| Compound | Symmetry | Functional | Separation of the Weyl points nearest the Fermi level by HSE06 [Å⁻¹] | Log10 of the conduction electrons per cm³ at 300 K by HSE06 |
|---|---|---|---|---|
| HgGaSbTe | R3m | HSE06 with spin-orbit coupling | 0.00 | 17.4 |